DFT results

formula, symmetry, theory, D(E) averaged from about 0.2 eV below to about 0.2 eV above EF [states/eV per atom]
Ta4W2Mo3, P-3m1, GAM, 0.759